We ran DFT-PBEsol on a neutral Ti vacancy in HfZrTi2Si8 (space group C222) (36-atom cell) and found that its average DOS within approximately ±0.4 eV of the Fermi level is 0.390 states/eV per atom.

When the IrCu (11-20) surface (space group P-6m2) (6.6 Å film) is calculated with MACE-MPA-0 (machine-learned potential), the surface energy γ is 2.12 J m⁻².

When ordered In0.5Ga0.5Se (space group R3m) is calculated with PBE+D3(BJ), the unit-cell edge length a is 3.896 Å, the length of lattice vector c is 24.38 Å, the theoretical density is 5.323 g/cm3, the average nearest-neighbor distance is 2.571 Å and the average layer-to-layer distance is 8.127 Å.

When neutral antisite Zn on the Cu sublattice in CuZnCl4 (space group P-4m2) (24-atom cell) is calculated with PBE+D3(BJ) (remark: doubtful), the average DOS within approximately ±0.4 eV of the Fermi level is 0.433 states/eV per atom, the spin polarisation of the electronic states near the Fermi level is -50.27 % and the cell spin magnetic moment is 2.86 μB.

We ran DFT-PBEsol on S at the N position (next to 3 Al and 1 Ga) in Ga3AlN2P2 (space group P3m1) (1 in 8) and found that its substitutional energy is -0.07 eV.

When the (11-20) surface of AlCu (space group P-6m2) (6.9 Å film) is calculated with DFT (LDA) (remark: doubtful: it includes the strain energy of another functional's geometry), the surface energy γ is 1.29 J m⁻².

We ran PBE+D3 on the β-Ge3N4 (0001) surface (space group P6_3/m) (6.2 Å film) and found that its CBM depth below vacuum is 4.94 eV.

When a neutral Si vacancy (site 2 of 3) in Sn2GeSi3N8 (space group Pm) (28-atom cell) is calculated with DFT-PBE, the average displacement of first-nearest-neighbor atoms away from the defect site is 0.095 Å and the maximum atomic displacement in the host lattice is 0.284 Å.

When In6SbAs4P (space group Cm) is calculated with RPBE, the volume per atom is 31.7 Å³ per atom.

When Ru2Ir2CuAl3 (space group I-4m2) is calculated with DFT-PBEsol, the unit-cell edge length a is 4.198 Å and the length of lattice vector c is 11.89 Å.

When the TiNbCN (11-20) surface (space group R3m) (4.6 Å film) is calculated with DFT-PBEsol, the average DOS within approximately ±0.2 eV of the Fermi level is 0.468 states/eV per atom.

When Zn substituting for Ni in MgLa2Ni2 (space group P4/mbm) (25% Zn) is calculated with DFT-PBEsol, the unit-cell edge length a is 7.754 Å, the length of lattice vector c is 3.766 Å, the avg. dopant–NN distance is 2.599 Å and the relative variation of the volume per atom is 4.483 %.

We ran DFT-PBEsol on CoCu2 (space group C2/m) and found that its volume per atom is 11.0 Å³ per atom.

When a sheet of Hf2ZrS2Se4 (space group Cm) (2 layers) is calculated with DFT-HSE06, the valence band maximum below the vacuum level is 6.25 eV.

When the ordered Mg0.2Zn0.8S (11-20) surface (space group R3m) (3.9 Å film) is calculated with DFT-PBE, the CBM depth below vacuum is 3.33 eV.

We ran DFT-PBEsol on a (11-20) film of VTaC2 (about 9 Å thick ({110} on the underlying cubic axes), with Hf for the outermost V) and found that its work function φ is 3.79 eV.